r²SCAN predicts that the (0001) face of Sc5Ga3 (#193) (half a layer of Sc termination above Sc3Ga3) has a work function φ of 3.16 eV.
r²SCAN gives the (10-10) surface of Mn5Si3-type Zr5Si3 (P63/mcm) (ending in ZrSi over Zr) a work function φ of 3.65 eV.
r2SCAN+rVV10 predicts that the (111) face of GeAsTe2 (#47) (half a layer of GeTe termination above AsTe) has a work function φ of 4.23 eV.
r²SCAN predicts that the (01-11) face of LiYbCu2P2 (#164) (Li termination above Cu) has a work function φ of 2.98 eV.
r²SCAN gives the (100) face of beta1-NiZn (half a layer of Ni termination above Zn) a work function φ of 3.98 eV.
r²SCAN gives the (110) face of CuTe2 (#205) (Te termination above CuTe) a work function φ of 4.98 eV.
r²SCAN predicts that the (001) surface of CaNi2Ge2 (I4/mmm) (ending in Ca over Ge) has a work function φ of 2.47 eV.
r²SCAN gives the (112) surface of PrIrP (I41md) (ending in P over Pr) a work function φ of 3.54 eV.
r²SCAN gives the (100) surface of LaZn2AlGe (P4/nmm) (ending in LaZn2AlGe over LaZn2AlGe) a work function φ of 3.95 eV.
r²SCAN gives the (100) face of La4Ge3 (#220) (2 La termination above 2 Ge) a work function φ of 2.68 eV.
r²SCAN gives the (11-21) face of GdRh3B2 (#191) (GdRh2B2 termination above Rh) a work function φ of 4.11 eV.
r²SCAN gives the (10-11) face of hexagonal Laves phase TaFe2 (half a layer of Ta termination above 2 Fe) a work function φ of 4.20 eV.
r²SCAN predicts that the (0001) face of Y3Mg3IrPd2 (#189) (Y3Ir termination above Mg3Pd2) has a work function φ of 3.24 eV.
r²SCAN gives the (100) face of Ti4O (#47) (Ti6O2 termination above Ti6O) a work function φ of 3.99 eV.
r²SCAN predicts that the (110) face of Sr3Ru4Ga4 (#217) (half a layer of Sr termination above Ga) has a work function φ of 2.66 eV.
r²SCAN predicts that the (0001) face of SrLaGa4 (#191) (2 Ga termination above La) has a work function φ of 4.37 eV.
r²SCAN gives the (001) surface of Nb4FeSi (P4/mcc) (ending in half a plane of FeSi over 4 Nb) a work function φ of 4.29 eV.
r²SCAN gives the (100) face of ZnMn2Se4 (#227) (2 Se termination above 2 Mn) a work function φ of 5.47 eV.
Measurements on W2C (phase not stated) find a work function of 4.58 eV (thermionic emission). r²SCAN gives the (11-21) face of epsilon-Fe2N-type W2C (C termination above 3 W) a work function φ of 4.77 eV.
Measurements on YbB6 (Pm-3m) find a work function of 3.13 eV (thermionic). r²SCAN predicts that the (110) face of YbB6 (#221) (YbB2 termination above 2 B) has a work function φ of 3.31 eV.
r²SCAN gives the (10-10) face of Y3Mg3PdGa2 (#189) (half a layer of Mg termination above Ga) a work function φ of 3.78 eV.
r²SCAN gives the (001) surface of SrPt3P (P4/nmm) (ending in P over 4 Pt) a work function φ of 5.29 eV.
r²SCAN gives the (001) face of YPd2B2C (#139) (YC termination above B) a work function φ of 3.10 eV.
r²SCAN gives the (100) face of Sc4RuPt3 (#123) (half a layer of Sc termination above RuPt3) a work function φ of 3.22 eV.
r²SCAN predicts that the (103) surface of ThCr2Si2-type BaRh2As2 (I4/mmm) (ending in Rh over As) has a work function φ of 3.67 eV.
r2SCAN+rVV10 predicts that the (100) face of YTe2 (#129) (YTe2 termination above YTe2) has a work function φ of 5.43 eV.
r²SCAN predicts that the (0001) face of La7Pd3 (#186) (La termination above 3 Pd) has a work function φ of 2.58 eV.
r²SCAN gives the (100) face of Ca2Pt4Ga3Al (#115) (CaPt2Ga2 termination above CaPt2GaAl) a work function φ of 3.88 eV.
r²SCAN gives the (101) face of La2Ni2Zn (#71) (Zn termination above La) a work function φ of 3.00 eV.
r²SCAN gives the (010) surface of Sc6GeTe3Se2 (C2/m) (ending in Sc2TeSe over Sc2GeTe) a work function φ of 3.12 eV.
r²SCAN predicts that the (001) surface of CrB-type SrSi (Cmcm) (ending in half a plane of SrSi over SrSi) has a work function φ of 2.79 eV.
r²SCAN gives the (001) surface of La5B2N6 (C2/m) (ending in La over N) a work function φ of 2.84 eV.